DFT results

We ran r2SCAN on RbKCdSn [Amm2] and found that its energy separation between the two highest valence bands is 0.50 eV.

When C<sub>4</sub>H<sub>5</sub>O<sub>3</sub>F<sub>3</sub> [P-1] is calculated with r²SCAN+rVV10, the energy separation between the two highest valence bands is 0.16 eV.